Simulation summary

According to PBE, PtNiGe2 (Pmc21) has a d_max from Ge to its first coordination shell of 2.964 Å.
According to r2SCAN, GeSi3 (Cmcm) (uniaxial [001] strain of +3%) has a d_max from Ge to its first coordination shell of 2.421 Å and an average transverse strain of -0.588 %.
At the PBE level, Pt2GeSi (Pmc21) (uniaxial [010] strain of -3%) shows a d_max from Ge to its first coordination shell of 3.011 Å and an average transverse strain of 1.091 %.
According to PBEsol, Sn2GeSi3N8 (Pm) (+0.75% biaxial strain in the (001) plane) has a d_max from Ge to its first coordination shell of 1.825 Å.